- monoclinic Na6H5F (space group C2/m): r2SCAN electron mass (at 10° from [101]) 0.79 m_e, electron mass (across that direction) 0.65 m_e
- BaCaMgAs2 (space group Cmc21): r2SCAN+rVV10 electron mass (along a) 0.17 m_e, electron mass (along c) 0.71 m_e, electron mass (along b) 0.96 m_e
- Rb2SmErS4 (space group P2/m): r2SCAN+rVV10 electron mass (along b) 0.48 m_e, electron mass (at 5° from a) 0.54 m_e, electron mass (at 5° from the normal to the ab plane) 0.71 m_e
- Rb2PoBr2Cl4 (space group I4/m): r2SCAN+rVV10 electron mass (in the ab plane) 0.93 m_e, electron mass (along c) 0.51 m_e
- trigonal ordered Mg0.8Cd0.2Se (space group P3m1): r2SCAN+rVV10 electron mass (in the ab plane) 0.20 m_e, electron mass (along c) 2.0 m_e
- rhombohedral HfNF (space group R-3m): r2SCAN electron mass (in the ab plane) 0.64 m_e
- orthorhombic SnZrKF7 (space group Pmna): r2SCAN electron mass (along b) 4.5 m_e
- 6H-Ir2Ba3LiO9: r2SCAN electron mass (in the ab plane) 3.4 m_e, electron mass (along c) 13 m_e
- triclinic C19H13NO (space group P-1): r2SCAN+rVV10 electron mass (at 12° from c) 13 m_e, electron mass (at 19° from the normal to the bc plane) 36 m_e
- tetragonal ScAcO2Se (space group P4mm): r2SCAN electron mass (in the ab plane) 3.0 m_e, electron mass (along c) 0.31 m_e
- β-lithium phosphate: r2SCAN electron mass (along b) 0.61 m_e, electron mass (along a) 0.63 m_e, electron mass (along c) 0.64 m_e
- hexagonal Cr2N9H24I3 (space group P63/mmc): r2SCAN+rVV10 electron mass (in the ab plane) 4.9 m_e, electron mass (along c) 4.8 m_e
- triclinic C5H5AgClN5O4 (space group P-1): r2SCAN+rVV10 electron mass (at 13° from [1−1−1]) 4.2 m_e, electron mass (at 25° from [111]) 18 m_e, electron mass (at 4° from [01−1]) 29 m_e
- monoclinic C12H12Br2CdN2 (space group C2/c): r2SCAN+rVV10 electron mass (along c) 3.7 m_e, electron mass (normal to the bc plane) 26 m_e
- CsCe2CuS4 (space group Cmcm): r2SCAN+rVV10 electron mass (along a) 0.62 m_e, electron mass (along b) 1.2 m_e, electron mass (along c) 9.8 m_e
- rhombohedral Sc3HoLi4Se8 (space group R-3m): r2SCAN electron mass (in the ab plane) 0.59 m_e, electron mass (along c) 0.91 m_e